triclinic Sr3CaAl4O10 (strontium calcium aluminum oxide) [P1] by N12 -> electron effective mass 0.44 m0
monoclinic AsS2Sc4Si [P2/m], substitutional Zn on the Si site, substituted fraction x = 1/4 by r2SCAN+SOC -> electronic density of states near the Fermi level (within about 0.4 eV) 0.331 states/eV per atom
orthorhombic CaMgS2 (calcium magnesium sulfide) [Cmcm] by PBEsol+D3(BJ) -> electron effective mass 0.57 m0
orthorhombic Mn3P (manganese phosphide) [Cmcm], (001) surface plane, 5.2 Å thick layer by HSE06 (remark: not the ground state) -> magnetization M 3.15 μB/atom
rhombohedral CdHg3ZnTe5 (cadmium mercury zinc telluride) [R3m], substitutional Bi on the Te site (site 4 of 5), substituted fraction x = 1/20 by PET-OMat-S (machine-learned potential) -> ΔE_sub 1.50 eV
orthorhombic Sr-Sn compound SrSn5 [Immm], (010) surface plane, 6.9 Å thick layer by PBEsol -> specific surface energy 0.71 J/m2
SrMgCu2Ga2 [C2/m], In substituting for Mg, 1 in 4 by SevenNet-0 (machine-learned potential) -> ΔE_sub 0.26 eV
trigonal In4N3P [P3m1] by v2-sregTM -> electronic density of states near the Fermi level (within about 0.4 eV) 0.079 states/eV per atom
trigonal dipalladium silicide (Pd2Si) [P31m], substitutional Re on the Si site (site 2 of 2), substituted fraction x = 1/9 by rMGGAC -> electronic density of states near the Fermi level (within about 0.4 eV) 0.316 states/eV per atom
tetragonal ScNbGe (scandium niobium germanide) [I4/mmm] by r2SCAN -> formation energy -0.71 eV atom⁻¹
MgZn2S2Se [Imm2], (100) surface, 7.8 Å film by r2SCAN+D3(BJ) -> specific surface energy 0.64 J/m2
hexagonal Mn-Ir compound Mn5Ir [P-62m], (10-10) surface plane, 11.3 Å thick layer by r2SCAN -> theoretical E_g 0.00 eV